Calculated properties

MGGAC predicts that monoclinic Ag2CdSiS2Se2 (space group C2) has a hole mass (harmonic mean over directions) of 1.147 m_e. rVV10 predicts that monoclinic C10H18 (space group P21/c) (under 1.5 GPa pressure) has a hole mass (harmonic mean over directions) of 1.913 m_e. GGA-PBEsol gives zinc aluminate spinel (space group Fd-3m) ([001]–[110] shear strain: +4.5%) a hole mass (harmonic mean over directions) of 0.871 m_e, an energy relative to the unstrained cell of 8.360 meV/atom and a shear stress of 6.276 GPa. r²SCAN predicts that stannite CuMn2InSe4 (-1% uniaxial strain parallel to [110]) has a hole mass (harmonic mean over directions) of 1.114 m_e, a largest spin moment on one atom of 4.350 μB, an energy relative to the unstrained cell of 0.411 meV/atom and a uniaxial stress, positive in tension of -0.536 GPa. GGA-PBEsol predicts that cubic ordered CdTe0.75Se0.25 (space group P-43m) ((001) biaxial strain, ε = +1.6%) has a hole mass (harmonic mean over directions) of 0.120 m_e, an energy relative to the unstrained cell of 1.974 meV/atom and a mean in-plane stress, positive in tension of 0.644 GPa. DFT-LDA gives rhombohedral RbCuF6 (space group R-3) (remark: doubtful) a hole mass (harmonic mean over directions) of 5.629 m_e. DFT-LDA gives monoclinic Sr2Ca4SeTe5 (space group C2/m) a hole mass (harmonic mean over directions) of 0.329 m_e. r²SCAN gives tetragonal K5AgO2Po (space group P4/mmm) a hole mass (harmonic mean over directions) of 1.618 m_e, a shear modulus (Hill average) of 10.89 GPa, a Young's modulus (Hill average) of 28.27 GPa, an elastic constant C11 of 42.35 GPa and an elastic constant C12 of 9.09 GPa. TASK gives cubic ordered SrHf0.5Ti0.5O3 (space group Fm-3m) (under 10 GPa pressure) (remark: doubtful) a hole mass (harmonic mean over directions) of 1.196 m_e. GGA-PBEsol gives monoclinic YAgSSe (space group P21) (under 2 GPa pressure) a hole mass (harmonic mean over directions) of 0.458 m_e. GGA-PBEsol gives rhombohedral BeZn4S3Se2 (space group R3m) a hole mass (harmonic mean over directions) of 0.360 m_e, a shear modulus (Hill average) of 33.75 GPa, a Young's modulus (Hill average) of 88.01 GPa, an elastic constant C11 of 123.1 GPa and an elastic constant C12 of 51.20 GPa. SCAN+rVV10 predicts that monoclinic C34H16 (space group P21/c) ((001) biaxial strain, ε = -2.25%) has a hole mass (harmonic mean over directions) of 2.764 m_e.